Calculated properties

When AlVO₄ [C2/m, No. 12] is calculated with r2SCAN meta-GGA, the mean phonon frequency (Al) is 417 cm-1, the mean phonon frequency (V) is 387 cm-1 and the mean phonon frequency (O) is 484 cm-1.